formula  case  functional  remark  outward translational energy of desorbed GaCl3 (estimated, 9.278 eV recoil) [eV]  outward translational energy of desorbed GaCl3 (estimated, 10.41 eV recoil) [eV]  outward translational energy of desorbed GaCl3 (estimated, 10.98 eV recoil) [eV]
Cl-covered GaN(0001), θ = 0.75 per top Ga atom  recoil ejection of GaCl from the surface, GaCl with its bridging ligands kicked collectively along the outward normal, 3 Ga–N + 1 Ga–Cl + 1 Cl–Ga bonds to the surface, Ga depth 2.12 Å below the top atom, cell area 1.05 nm², 0 K  r²SCAN molecular dynamics  not checked against measurements  0.69  1.04  1.24